monoclinic intermetallic Ti₃Co₃Pt₂Al₂ (space group C2/m, No. 12) by r2SCAN => unit-cell parameter a 12.89 Å, length of lattice vector b 4.229 Å, c-axis lattice parameter 5.289 Å, theoretical density 9.174 g cm⁻³, average nearest-neighbour interatomic distance 2.573 Å, β angle of the conventional unit cell 106.3 deg
trigonal ScK₂CsP₂O₈ (space group P3̄m1, No. 164), neutral Hᵢ, cell size N_atoms = 28 by r2SCAN => largest displacement of a host atom 0.481 Å